Sc₃MnNi₈ (R3m) | r²SCAN | average volume of scandium atoms by Bader partitioning: 10.5 Å³ | average volume of manganese atoms by Bader partitioning: 13.2 Å³ | average volume of nickel atoms by Bader partitioning: 14.0 Å³